compound, space group, case, method, remark, CBM depth below vacuum [eV]
LiCl, P42/mnm, "(100) surface plane, film thickness 13.1 Å", hybrid DFT (HSE06), -, 1.36
CsNiI3, P63/mmc, "(10-10) surface, 20.5 Å film", HSEsol, not the ground state, 3.15
YScIn2N4, P4mm, "(110) surface plane, film thickness 9.4 Å", DFT-PBEsol, -, 3.21
Hf2Se3Te, Pm, "sheet, 1 layer", HSE06+D3, -, 4.78
Tl2MnSnCl6, R-3, "(11-20) surface plane, film thickness 14.8 Å", hybrid DFT (HSE06), not the ground state, 2.85
MgAu2F8, C2/m, "2D sheet, thickness of 2 layers", DFT (LDA), -, 6.51
Cs2HgClBr3, Immm, "(100) surface, 5.4 Å film", hybrid DFT (HSE06), -, 3.33
SrCa5Se6, C2/m, "(010) surface plane, film thickness 6.3 Å", DFT-PBEsol, -, 2.95
B4PAsSb2, R3m, "(11-20) surface plane, film thickness 8.7 Å", DFT-PBEsol, -, 4.76
MgCdSSe, Pmn21, "(110) surface plane, film thickness 10.8 Å", r²SCAN+D3(BJ), -, 3.77
Pb5S3SeTe, Imm2, "(100) surface plane, film thickness 8.5 Å", hybrid DFT (HSE06), -, 3.36
InGaWO6, P-421m, "(100) surface, 4.7 Å film", mBEEF, -, 5.35
InAlAsSb, Pmn21, "(110) surface plane, film thickness 7.5 Å", optB86b-vdW, -, 3.95
Pb2Sn2S3Te, P-1, "(100) surface plane, film thickness 6.9 Å", r²SCAN+rVV10, "doubtful: the cells may differ in a second way, such as a distortion that only some of them made, so their differences needn't come from the stated change", 4.83
MgHgZnS3, Imm2, "(010) surface plane, film thickness 6.0 Å", SG4, -, 3.83
BaCu2Se2, Pnma, "(001) surface, 10.6 Å film", DFT (r2SCAN), -, 2.02
hexagonal LaH3O3, P63/m, "(0001) surface plane, film thickness 7.6 Å", DFT (r2SCAN), -, 1.05
In2SeS, P63mc, "2D sheet, thickness of 2 layers", DFT (LDA), -, 4.79
CuZrF6, C2/m, "(001) surface plane, film thickness 4.1 Å", DFT-PBEsol, -, 8.05
BiSF, Pnma, "sheet, 3 layers", r²SCAN+D3(BJ), -, 4.06
BaCaAsF, P4/nmm, "(100) surface plane, film thickness 9.4 Å", hybrid DFT (HSE06), -, 1.78
Ge2SSe, Pmc21, "2D sheet, thickness of 3 layers", rev-vdW-DF2, doubtful, 3.98
KAg2PSe4, I-42m, "(100) surface plane, film thickness 10.3 Å", hybrid DFT (HSE06), -, 3.30
Hg2Zn3S2Te3, Imm2, "(010) surface plane, film thickness 4.2 Å", MS0, -, 3.53